{"compound": "Im-3m Fe (100)/Pnma SrZrO₃ (010) junction", "method": "r²SCAN+rVV10", "remark": "this method failed a lab check: work of separation", "interfacial work of separation [J/m^2]": 2.07}
{"compound": "P-6m2 WC (10-11)/I4/mmm TiH₂ (101) junction", "method": "r²SCAN+rVV10", "interfacial work of separation [J/m^2]": 3.68, "shortest nearest-neighbor distance across the interface [angstrom]": 1.83, "work function difference (film minus the substrate) [eV]": 0.0527}
{"compound": "Fm-3m SrCl₂ (110)/Fm-3m ZrO₂ (110) junction, fit 2", "method": "r²SCAN+rVV10", "interfacial work of separation [J/m^2]": 1.35, "shortest nearest-neighbor distance across the interface [angstrom]": 2.49, "interfacial dipole energy [eV]": -0.115}
{"compound": "P3₁21 GaPO₄ (10-10)/Pca2₁ HfO₂ (210) junction", "method": "r²SCAN+rVV10", "interfacial work of separation [J/m^2]": 1.33, "shortest nearest-neighbor distance across the interface [angstrom]": 1.77, "interfacial dipole energy [eV]": 0.842}
{"compound": "Fm-3m BaO (100)/P4/nmm ThOS (001) junction", "method": "r²SCAN+rVV10", "interfacial work of separation [J/m^2]": 0.527, "shortest nearest-neighbor distance across the interface [angstrom]": 3.22, "interfacial dipole energy [eV]": -1.37}
{"compound": "P6₃mc BeO (11-20)/R-3m Cs₂O (0001) junction", "method": "r²SCAN+rVV10", "interfacial work of separation [J/m^2]": 0.230, "shortest nearest-neighbor distance across the interface [angstrom]": 3.33, "interfacial dipole energy [eV]": 0.288}
{"compound": "Fm-3m SrO (100)/P-3m1 Hf₂N₂S (01-11) junction", "method": "r²SCAN+rVV10", "interfacial work of separation [J/m^2]": 0.912, "shortest nearest-neighbor distance across the interface [angstrom]": 2.12, "interfacial dipole energy [eV]": -2.17}
{"compound": "P6₃mc CdS (11-20)/P6₃/mmc BN (0001) junction", "method": "r²SCAN+rVV10", "interfacial work of separation [J/m^2]": 0.251, "shortest nearest-neighbor distance across the interface [angstrom]": 3.28, "interfacial dipole energy [eV]": 0.277}